formula	symmetry	functional	formation energy from the elements [eV/atom]
Sr3GaO	Pm-3m	DFT (PBEsol)	-1.27